| Formula | System | Theory | Remark | Result |
|---|---|---|---|---|
| an O vacancy with added F near the interface of amorphous SiO2 on amorphous InGaZnO4 (model 2) | 3.2 Å into the amorphous InGaZnO4 from interface 1 | HSE | one site in one model; includes a wider rearrangement of the stack; not checked against measurements | binding energy (positive if bound) relative to a free F atom (charge +1 before and after) 6.71 eV; binding energy (positive if bound) relative to a free F atom (Fermi level at the CBM of amorphous InGaZnO4) 6.08 eV |
| defect complex of an oxygen vacancy and an added fluorine atom near the a-Al2O3/a-InGaZnO4 heterointerface | z = 1.6 Å into amorphous InGaZnO4, with z = 0 at interface 2 | r²SCAN | one site in one model; includes a wider rearrangement of the stack; a lower structure may be missing; not checked against measurements | binding energy (positive if bound) relative to a free F atom (Fermi level at the VBM of amorphous InGaZnO4) 3.47 eV; binding energy (positive if bound) relative to a free F atom (Fermi level at mid-gap of amorphous InGaZnO4) 4.22 eV; binding energy (positive if bound) relative to a free F atom (Fermi level at the CBM of amorphous InGaZnO4) 4.98 eV |
| Si dangling bond (backed by three O) with added F near the interface of SiO2 on Si(001) (model 3) | z = 3.6 Å into amorphous SiO2, with z = 0 at interface 2 | HISS | one site in one model; the site was built around H, so may be tight; a lower structure may be missing; not checked against measurements | binding energy (positive if bound) relative to a free F atom (charge 0 before and after) 7.09 eV; binding energy (positive if bound) relative to a free F atom (Fermi level at the VBM of Si) 6.82 eV; binding energy (positive if bound) relative to a free F atom (Fermi level at mid-gap of Si) 7.09 eV; binding energy (positive if bound) relative to a free F atom (Fermi level at the CBM of Si) 7.09 eV |
| defect complex of an oxygen vacancy and an added fluorine atom near the a-Al2O3/a-In3GaZn2O8 heterointerface | z = 6.7 Å into amorphous In3GaZn2O8, with z = 0 at interface 2 | HSE | one site in one model; the defect moves or rebonds away from this site; a lower structure may be missing; not checked against measurements | binding energy (positive if bound) relative to a free F atom (Fermi level at the VBM of amorphous In3GaZn2O8) 1.08 eV; binding energy (positive if bound) relative to a free F atom (Fermi level at mid-gap of amorphous In3GaZn2O8) 2.21 eV; binding energy (positive if bound) relative to a free F atom (Fermi level at the CBM of amorphous In3GaZn2O8) 3.34 eV |